DFT results

clean (110)-oriented AlSb surface, reaction Sb(CH3)3(g) → Sb(CH3)2* + CH3* (dissociative adsorption; Sb(CH3)2 goes to the Sb atom and CH3 to the Al atom) at two bonded surface atoms (bare Al and bare Sb), periodic surface cell, 1.61 nm²
functional: transition-state theory on rev-vdW-DF2//r²SCAN+rVV10
remark: r2SCAN+rVV10 missed its lab check on barriers; a higher saddle may lie on the way
log₁₀ of the rate of crossing the barrier from the gas, per free site, in s⁻¹, at p = 1 Torr and T = 400 °C: -3.1
log₁₀ of the rate of crossing the barrier from the gas, per free site, in s⁻¹, at p = 1 Torr and T = 550 °C: -2.2
log₁₀ of the rate of crossing the barrier from the gas, per free site, in s⁻¹, at p = 1 Torr and T = 700 °C: -1.6
log10 of the surface reaction rate constant in s⁻¹, starting from the adsorbed state, at 400 °C: 2.4
log10 of the surface reaction rate constant in s⁻¹, starting from the adsorbed state, at 550 °C: 4.5
log10 of the surface reaction rate constant in s⁻¹, starting from the adsorbed state, at 700 °C: 5.9

amorphous HfF4, ligand transfer F* + HBr → Br* + HF, which hands Br to a top Hf atom (originally bonded to 6 F), 1.39 nm^2 surface supercell
functional: transition-state theory on RPBE//r²SCAN+rVV10
remark: r2SCAN+rVV10 missed its lab check on barriers; one site of one small amorphous model
log10 of the rate per vacant site in s⁻¹ for barrier crossing from the gas phase, 1 Torr and 150 °C: -6.3
log10 of the rate per vacant site in s⁻¹ for barrier crossing from the gas phase, 1 Torr and 250 °C: -4.7
log10 of the rate per vacant site in s⁻¹ for barrier crossing from the gas phase, 1 Torr and 350 °C: -3.5